Computed values

crystal & case & functional & remark & result \\
\hline
dissociation of adsorbed AlHI$_{2}$ into adsorbed AlI$_{2}$ and an adsorbed H atom on Al-terminated γ-TiAl(110) & - & harmonic transition-state theory on optB88-vdW//rev-vdW-DF2 & the same calculation in rev-vdW-DF2 missed its lab check on barriers & log10(k$_{f}$/s⁻¹) at 200 °C 11.4; log10(k$_{f}$/s⁻¹) at 300 °C 11.7; log10(k$_{f}$/s⁻¹) at 400 °C 11.9; 300 °C reverse rate constant per site at unit coverages, log10(k/s⁻¹) 7.8; log10 of the reaction probability per gas-surface collision at 300 °C 0.0 \\
reaction RhCp(CO)2* → RhCp(CO)* + CO* on Rh(111) & - & harmonic transition-state theory on rev-vdW-DF2 & this method missed its lab check on barriers; it probably has a faster way to split & log10(k$_{f}$/s⁻¹) at 200 °C 12.2; log10(k$_{f}$/s⁻¹) at 300 °C 12.3; log10(k$_{f}$/s⁻¹) at 400 °C 12.4; 300 °C reverse rate constant per site at unit coverages, log10(k/s⁻¹) 7.1; log10 of the reaction probability per gas-surface collision at 300 °C 0.0 \\
H scission step SiH$_{3}$OC(CH$_{3}$)(CHC(CH$_{3}$)(O))* → SiH$_{2}$OC(CH$_{3}$)(CHC(CH$_{3}$)(O))* + H* on the Co/Si termination of CoSi$_{2}$(110) & - & harmonic transition-state theory on optB88-vdW//rev-vdW-DF2 & the same calculation in rev-vdW-DF2 missed its lab check on barriers; a lower, chelated state may have been missed; it probably has a faster way to split & log10(k$_{f}$/s⁻¹) at 200 °C 9.1; log10(k$_{f}$/s⁻¹) at 300 °C 9.7; log10(k$_{f}$/s⁻¹) at 400 °C 10.1 \\
the reaction CH3CHCH* → CH3CCH* + H* on N/Ti-terminated TiN(100) & - & harmonic transition-state theory on optB88-vdW//rev-vdW-DF2 & the same calculation in rev-vdW-DF2 missed its lab check on barriers & log10(k$_{f}$/s⁻¹) at 200 °C -4.3; log10(k$_{f}$/s⁻¹) at 300 °C -1.3; log10(k$_{f}$/s⁻¹) at 400 °C 0.7; 300 °C reverse rate constant per site at unit coverages, log10(k/s⁻¹) 10.2 \\
the reaction SiN* → N* + Si* on Mo(110) & - & harmonic transition-state theory on optB88-vdW//rev-vdW-DF2 & the same calculation in rev-vdW-DF2 missed its lab check on barriers & log10(k$_{f}$/s⁻¹) at 200 °C 9.7; log10(k$_{f}$/s⁻¹) at 300 °C 10.2; log10(k$_{f}$/s⁻¹) at 400 °C 10.6; 300 °C reverse rate constant per site at unit coverages, log10(k/s⁻¹) 6.5 \\
NH$_{2}$* → NH* + H* on the Si/Ti-terminated C54-TiSi$_{2}$(131) surface (lattice parameters a < b < c) & - & harmonic transition-state theory on RPBE//rev-vdW-DF2 & - & log10(k$_{f}$/s⁻¹) at 200 °C 1.9; log10(k$_{f}$/s⁻¹) at 300 °C 3.9; log10(k$_{f}$/s⁻¹) at 400 °C 5.3; 300 °C reverse rate constant per site at unit coverages, log10(k/s⁻¹) 0.4 \\
SiClN(CH$_{3}$)$_{2}$* → SiN(CH$_{3}$)$_{2}$* + Cl* on the Si-terminated NbSi$_{2}$(10-12) surface & - & harmonic transition-state theory on optB88-vdW//rev-vdW-DF2 & the same calculation in rev-vdW-DF2 missed its lab check on barriers & log10(k$_{f}$/s⁻¹) at 200 °C 6.3; log10(k$_{f}$/s⁻¹) at 300 °C 7.6; log10(k$_{f}$/s⁻¹) at 400 °C 8.5; 300 °C reverse rate constant per site at unit coverages, log10(k/s⁻¹) 3.5 \\
breakdown of CHCC(C)CC already adsorbed on ruthenium (10-11) into CCCC* and CHC* & - & harmonic transition-state theory on optB88-vdW//rev-vdW-DF2 & the same calculation in rev-vdW-DF2 missed its lab check on barriers & log10(k$_{f}$/s⁻¹) at 200 °C 3.4; log10(k$_{f}$/s⁻¹) at 300 °C 5.2; log10(k$_{f}$/s⁻¹) at 400 °C 6.4; 300 °C reverse rate constant per site at unit coverages, log10(k/s⁻¹) 1.6 \\
the reaction iPr-amd* → CH3CH(CH3)NC(CH3)NC(CH3)CH3* + H* on Cu(111) & iPr-amd: N,N'-diisopropylacetamidinate & harmonic transition-state theory on r²SCAN+rVV10//rev-vdW-DF2 & the same calculation in rev-vdW-DF2 missed its lab check on barriers & log10(k$_{f}$/s⁻¹) at 200 °C 3.3; log10(k$_{f}$/s⁻¹) at 300 °C 5.0; log10(k$_{f}$/s⁻¹) at 400 °C 6.2; 300 °C reverse rate constant per site at unit coverages, log10(k/s⁻¹) 8.3 \\
the reaction CH2NCH* → CHNCH* + H* on Al/Ir-terminated IrAl(110) & - & harmonic transition-state theory on RPBE//rev-vdW-DF2 & - & log10(k$_{f}$/s⁻¹) at 200 °C 8.8; log10(k$_{f}$/s⁻¹) at 300 °C 9.5; log10(k$_{f}$/s⁻¹) at 400 °C 10.1; 300 °C reverse rate constant per site at unit coverages, log10(k/s⁻¹) 4.8 \\
the reaction TaCl3* → TaCl2* + Cl* on N-terminated ε-TaN(10-11) & - & harmonic transition-state theory on optB88-vdW//rev-vdW-DF2 & the same calculation in rev-vdW-DF2 missed its lab check on barriers & log10(k$_{f}$/s⁻¹) at 200 °C 9.4; log10(k$_{f}$/s⁻¹) at 300 °C 10.0; log10(k$_{f}$/s⁻¹) at 400 °C 10.3; 300 °C reverse rate constant per site at unit coverages, log10(k/s⁻¹) 5.9; log10 of the reaction probability per gas-surface collision at 300 °C 0.0 \\
reaction Co(CH2CHCH2)* → Co* + CH2CHCH2* on Co/Si-terminated CoSi(100) precovered with 8.5 SiCl per nm² & slab area 1.17 × 10⁻¹⁴ cm² per cell & harmonic transition-state theory on optB88-vdW//rev-vdW-DF2 & the same calculation in rev-vdW-DF2 missed its lab check on clean surfaces' barriers; the search may have missed a lower arrangement of the layer; a lower path may have been missed; no saddle, and the path may rise further & log10(k$_{f}$/s⁻¹) at 200 °C 9.2; log10(k$_{f}$/s⁻¹) at 300 °C 10.0; log10(k$_{f}$/s⁻¹) at 400 °C 10.5 \\